When an O atom (bonded to 1 In and 3 Ga; 2.63 Å from the defect) at an O vacancy (charge +2; the missing O was bonded to 1 In, 1 Ga and 1 Zn; nearest metals Ga at 2.1 Å, Zn at 2.1 Å, In at 2.5 Å, Ga at 3.0 Å and Zn at 3.4 Å) in amorphous InGaZnO4 (a-InGaZnO4) is calculated with DFT (r2SCAN) (remark: not checked against measurements; a learned potential made the glass; without the cell's charged background, about 0.2 eV higher per unit of positive charge; with the core hole its sign may differ), the initial-state O 1s binding-energy shift (relative to its element's mean in the defect-free film) is 0.59 eV and the initial-state O 1s binding-energy shift (relative to the same atom without the defect) is 0.25 eV.